Formula	Space group	Case	Theory	Remark	Result
amorphous SiO2 capacitor with Ru(0001) electrodes and 1.1 excess O atoms per nm²	-	added F atom (bonded to 1 Si at 1.61 Å and 1 Ru at 2.42 Å with an angle of 113°; 2.4 Å into the amorphous SiO2 from the electrode's outer plane) at F on O's site (2.4 Å into the amorphous SiO2 from the electrode's outer plane) in a stack	r2SCAN	one small model of the interface	Bader charge of F (ground state) -0.88 e; gain of electrons on the atom with a core hole (in the bands within about 1 eV of the Fermi level) 0.00
gas-phase reaction BHCl2 → BHCl + Cl	-	-	a collision-limit estimate on PBE0-D3(BJ) with Lindemann falloff	not checked against measurements	log10 of an upper bound on the rate constant in s⁻¹ (300 °C, in 100 Pa of N2) -33.0
gas-phase reaction SiHCl3 → SiCl2 + HCl	-	-	ωB97M-V//PBE0-D3(BJ)	this method missed its lab check on main-group barriers	activation enthalpy at 298 K (one step) 288.9 kJ/mol
amorphous Ga-Zn oxide (Ga:Zn = 1:2)	-	Zn atom (bonded to 4 O at 1.91 to 2.01 Å), defect-free, quenched sample 1	r2SCAN	such values missed their lab check; a learned potential made the glass	quadrupole coupling C_Q of ⁶⁷Zn 14.0 MHz; field-gradient asymmetry η 0.48
scission of surface-bound CCCCC into surface-bound CCCC and a carbon adatom on the Al termination of Al3Ti(110)	-	-	rev-vdW-DF2	-	C-C distance in the transition state (breaking bond) 2.41 Å; magnitude of the transition state's imaginary frequency (rigid slab) 52 cm-1; net Bader charge on the adsorbate in the transition state -6.50 e; zero-point correction to the forward barrier -0.06 eV
dipolar dissociation (DD) channel e⁻ + SiH(NH2)2 → H⁻ + [Si(NH2)2]⁺ + e⁻ (gas phase)	-	-	CCSD(T)//ωB97X-D3(BJ)	not checked against measurements	thermochemical threshold energy at 0 K 9.24 eV
P42/nmc tetragonal ZrO2:(La,Cl), La on 3.12% of cation sites, Cl on 1.56% of anion sites	-	stress-free, one quasi-random Zr31LaO63Cl cell	LDA	the same calculation in r2SCAN+rVV10 missed its lab check; the tetragonal cell is distorted, and is tetragonal only on average; functionals disagree widely	mean static permittivity (at fixed strain) 42.7; lowest principal static permittivity (at fixed strain) 23.0; middle principal static permittivity (at fixed strain) 42.4; highest principal static permittivity (at fixed strain) 62.7
gaseous Si(SiH3)Cl	-	name: chloro(silyl)silicon	binary-encounter-Bethe (BEB) theory on Hartree-Fock orbitals with an ωB97M-V threshold	not checked against measurements	total electron-impact ionization cross section at 10 eV 0.439 Å²; total electron-impact ionization cross section at 12 eV 1.01 Å²; total electron-impact ionization cross section at 15 eV 2.53 Å²; total electron-impact ionization cross section at 20 eV 5.39 Å²; total electron-impact ionization cross section at 30 eV 8.98 Å²; total electron-impact ionization cross section at 50 eV 11.2 Å²
underdense amorphous InGaZnO4 of density 4.75 g/cm³	-	Zn atom (bonded to 4 O at 1.91 to 2.02 Å), defect-free, quenched sample 2	LAK on r2SCAN geometries	such values missed their lab check; a learned potential made the glass	quadrupole coupling C_Q of ⁶⁷Zn -21.0 MHz
silicon	Fd-3m	ordered substitutional alloy with Bi occupying 1/16 of the Si sites, neutral Si15Bi cell of symmetry F-43m, in shear on (111) along [11-2], other stresses relaxed	HSE06 on r2SCAN geometries	not checked against measurements; another distortion may set in much earlier; earlier instabilities weren't tested	ideal shear strength (estimated at r2SCAN's peak strain) 7.54 GPa
B–O bond scission by NH3(aq) in the B(OH)2-OSi(OH)3 cluster model of borosilicate glass	-	3 further explicit waters, etchant at 1 mol/L, associative path	ωB97M-V/C-PCM//B3LYP-D4	this method missed its lab check; the change with temperature is unreliable	log10 of the Eyring rate per bond in s⁻¹ (80 °C, 1 mol/L of etchant) -4.0
Br atom loss from gaseous CrBr3 to form CrBr2	-	-	CCSD(T)//ωB97X-D3(BJ)	not checked against measurements; some of this molecule's thresholds have a large triples correction	bond dissociation energy at 0 K 2.27 eV